DFT results

* Pb3Ge2Sn (space group I-4m2): r²SCAN bulk elastic modulus 40 GPa